DFT results

DFT-LDA predicts that MgHgZnTe3 [Imm2] (+2% uniaxial strain along [010], other dimensions held) has an electron band mass of 0.06 m_0. PBE+D3(BJ) gives trigonal ReMo3S6Se2 [P3m1] an electronic density of states near the Fermi level (within about 0.4 eV) of 0.217 states/eV per atom.